compound	symmetry	theory	mean free-carrier plasma frequency ωpl [eV]
yttrium disilicide	P6/mmm	r2SCAN, from the Fermi surface	7.08
Ti4Pd3Si4	Pm	r2SCAN, from the Fermi surface	1.24
Hf2CoGa8	P4/mmm	r2SCAN, from the Fermi surface	5.22
La-Pt compound La3Pt2	R-3	r2SCAN, from the Fermi surface	2.10